When Zr2Cu2Sn (P4/mbm) is calculated with r2SCAN meta-GGA, the dNN(Cu–Cu) is 2.40 Å, the shortest Cu–Sn distance is 2.65 Å and the shortest Zr–Cu distance is 2.81 Å.
When C5H4AgN5O4 (P21/c) is calculated with r²SCAN+rVV10, the shortest O–H distance is 1.03 Å, the shortest C–H distance is 1.08 Å, the shortest O–N distance is 1.24 Å, the shortest C–O distance is 1.31 Å, the shortest C–N distance is 1.32 Å and the shortest Ag–N distance is 2.17 Å.